When Fm-3m KF(100) on C2/c GdNbO4(110) is calculated with r2SCAN+rVV10 with HSE06 band edges (remark: 4f levels left out), the valence offset (film less substrate) is -2.64 eV and the conduction offset (film less substrate) is 0.576 eV. When CdIn3GeN5 (C222_1) is calculated with HSE, the calculated least direct gap is 0.89 eV and the calculated band gap with spin-orbit coupling is 0.87 eV. We ran r2SCAN+rVV10 with HSE06 band edges on PdSb2(100) on YOF(0001) (remark: this method failed a lab check: a barrier's change between two metals on one substrate) and found that its electron barrier is 3.64 eV and its hole barrier is 3.02 eV. We ran r2SCAN+rVV10 with HSE06 band edges on R-3m Bi3Se4(0001) on Fm-3m PbF2(111) (remark: this method failed a lab check: a barrier's change between two metals on one substrate) and found that its electron barrier is 2.26 eV and its hole barrier is 3.17 eV.